Calculated properties

| Compound | Symmetry | System | experiment | Functional | Remark | Result |
|---|---|---|---|---|---|---|
| PbSe2 | I4/mcm | - | - | r2SCAN+rVV10 | - | net spin moment 0.00 Bohr magnetons per atom |
| CdCl2 | R-3m | - | density 4.047 g/cm³ (hexagonal, 298 K), cohesive energy 2.53 eV per atom | r2SCAN+rVV10 | - | ρ 4.11 g/cm3; decomposition energy (negative if stable) -135 meV/atom; cohesive energy 2.75 eV per atom |
| GaAs, doped with 10^19.8 cm⁻³ Be, grown at 900 °C with anion share 0.5 | - | - | - | VASP (PBEsol) | - | log10 of the p-type carrier density in 1/cm³ 19.80; log10 of the number of compensating elementary charges per cm³ 14.69; supersaturation Δμ -0.573 eV |
| Mg2Ni5CuB | P4/mmm | (101) face, non-spin-polarized | - | r2SCAN | - | work function φ 4.76 eV |
| BaSi | Cmcm | (010) face | - | r2SCAN+rVV10 | - | work function φ 1.74 eV |
| 4-nm-thick Hg-doped Ga22In14N36 | - | - | - | HSE06 multiphonon and radiative capture coefficients in Shockley-Read-Hall statistics | - | log₁₀ τ_SRH -4.44 s |
| Li3LuBr6 | C2 | - | - | r2SCAN+rVV10 | - | net spin moment 0.00 Bohr magnetons per atom |
| Pb3Mg4TiO12 | R3 | - | - | HSE06 | - | calculated energy gap 2.92 eV |
| Y2NiCu | Pm-3m | - | - | r2SCAN | - | net spin moment 0.00 Bohr magnetons per atom |
| Cs2PbF6 | P-3m1 | - | - | HSE06 | - | calculated minimum direct band gap 5.80 eV |
| Ti5CuSn3 | P63/mcm | - | - | LDA | - | ρ 7.24 g/cm3; DOS at the Fermi level 0.94 per eV per atom |
| orthorhombic Ag2CrO4 | - | point defect Vac_O^{×} | - | r2SCAN+U | - | M_tot(with vacancy) − M_tot(pristine) 0.00 Bohr magnetons |
| LiGaGe | F-43m | - | - | r2SCAN+rVV10 | - | heat of formation -0.32 eV per atom |
| RbCaI3 | Pnma | - | - | HSE06 | - | calculated minimum direct band gap 4.53 eV |
| Sc2Ir5GeB2 | P4/mbm | - | - | r2SCAN | - | atomic volume 13.4 Å3/atom |
| silicon containing 10^19.4 boron atoms per cm³ as grown in a 10^−3.5 bar hydrogen ambient at 1200 °C | - | - | - | VASP (PBEsol with hybrid band edges) | in holes, at the solubility limit | log10 of the doping limit in cm⁻³ 19.95 |